{"compound": "Au2CrMn", "space_group": "I-4m2", "method": "r2SCAN with spin–orbit coupling", "MAE density [MJ/m³]": -1.46}
{"compound": "monoclinic perovskite bismuth manganite", "space_group": "C2/c", "method": "B3LYP", "site-resolved spin magnetic moment of Mn [μB]": 3.32, "experiment": "BiMnO3 (monoclinic perovskite, C2): ordered moment = 3.2 μB (for Mn, 20 K, neutron powder diffraction)"}
{"compound": "FeSbV", "space_group": "P-3m1", "method": "r2SCAN meta-GGA", "ρλ figure of merit along the worst transport axis [×10⁻¹⁶ Ω m²]": 38.1, "degree of spin polarization of the current [%]": -56}
{"compound": "CsCuH6Ni", "space_group": "P312", "method": "r2SCAN shifted to the HSE06 gap", "α at 589 nm (direct transitions only) [per μm]": 6.0}
{"compound": "CuLaSi", "space_group": "P63/mmc", "system": "conduction electrons", "method": "r2SCAN with spin–orbit coupling", "remark": "The undoped crystal's own electrons and holes change the coefficient by 10 μV/K or more up to 10²¹ per cm³ at 300 K, up to 10²¹ at 600 K and up to 10²¹ at 900 K, and the second set's often at heavier doping and lower temperature too. Those values hang on the overlap, and on giving electrons and holes the same relaxation time. r2SCAN can close a real gap. HSE06 gives these bands no gap", "Seebeck coefficient (1e+18 cm⁻³ doping, 900 K) [uV/K]": -16, "Seebeck coefficient (1e+19 cm⁻³ doping, 900 K) [uV/K]": -16, "Seebeck coefficient (1e+20 cm⁻³ doping, 900 K) [uV/K]": -17}
{"compound": "FrO8Ru2", "space_group": "R-3m", "method": "r2SCAN meta-GGA", "magnon stiffness [meV Å²]": 397, "micromagnetic exchange stiffness [pJ/m]": 0.75}
{"compound": "Ni14SiTa", "space_group": "P4/mmm", "method": "r2SCAN meta-GGA", "electron spin polarisation at εF [%]": -58}
{"compound": "ordered Mg0.2Zn0.8O", "space_group": "P3m1", "method": "r2SCAN meta-GGA", "square root of the per-axis mean-square displacement (MSD) of Mg at 0 K [Å]": 0.050, "square root of the per-axis mean-square displacement (MSD) of Zn at 0 K [Å]": 0.043, "square root of the per-axis mean-square displacement (MSD) of O at 0 K [Å]": 0.054}
{"compound": "AuMnNi", "space_group": "Imm2", "method": "r2SCAN meta-GGA", "gold electric field gradient (Vzz) [×10²¹ V/m²]": -11.5, "ηQ(Au)": 0.62, "Au NQCC (absolute value) [MHz]": 152, "highest Au NQR frequency [MHz]": 80.7}
{"compound": "Ir2VGa", "space_group": "I4/mmm", "method": "r2SCAN meta-GGA", "iridium electric field gradient (Vzz) [×10²¹ V/m²]": 11.4, "ηQ(Ir)": 0.05, "Ir NQCC (absolute value) [MHz]": 226, "highest Ir NQR frequency [MHz]": 113}
{"compound": "Au4Pd4Ti", "space_group": "I4/mmm", "method": "r2SCAN meta-GGA", "gold electric field gradient (Vzz) [×10²¹ V/m²]": 7.39, "ηQ(Au)": 0.44, "Au NQCC (absolute value) [MHz]": 97.7, "highest Au NQR frequency [MHz]": 50.4}
{"compound": "AgBa5Ni", "space_group": "C2/c", "method": "r2SCAN meta-GGA", "nickel electric field gradient (Vzz) [×10²¹ V/m²]": 1.34, "ηQ(Ni)": 0.91, "Ni NQCC (absolute value) [MHz]": 5.25, "highest Ni NQR frequency [MHz]": 2.96, "silver electric field gradient (Vzz) [×10²¹ V/m²]": -4.94, "ηQ(Ag)": 0.49}
{"compound": "CoPt9Al2", "space_group": "P4/mmm", "method": "r2SCAN with spin–orbit coupling", "MAE density [MJ/m³]": 0.62, "anisotropy energy E_ani [meV per magnetic atom]": 0.68, "magnetic anisotropy field HK [T]": 6.8, "dimensionless magnetic hardness (κ)": 3.85, "upper limit of the energy product [kJ/m³]": 10}
{"compound": "In3IrMg3Rh2", "space_group": "P-62m", "system": "recoil-free γ-ray resonance absorption by iridium-193", "method": "r2SCAN meta-GGA", "Ir quadrupole splitting [mm/s]": -0.41, "iridium electric field gradient (Vzz) [×10²¹ V/m²]": -2.67, "ηQ(Ir)": 0.00}
{"compound": "Na4Pu3TiS8", "space_group": "C2/m", "method": "r2SCAN meta-GGA", "magnetic moment on the titanium atom [μB]": 0.90}
{"compound": "B6O18Pb8Zn", "space_group": "R-3", "system": "T = 300 K", "method": "r2SCAN meta-GGA", "frequency at which the normalised accumulated lattice thermal conductivity for 100 nm crystallites reaches 50% [cm^-1]": 27}